First-principles data

interstitial sulfur under the surface of ferromagnetic nickel(100), 1.8 S atoms/nm², most stable site 2.15 to 4.3 Å deep
functional: rev-vdW-DF2
remark: a host atom moved far off its site
vibrational wavenumber of S in the frozen host (lowest of its three modes): 272 cm⁻¹
wavenumber ν̃ of the second highest of three localised sulfur vibrations in a static lattice: 278 cm⁻¹
frozen-host frequency of the hardest of the three vibrational modes of the sulfur atom: 402 cm⁻¹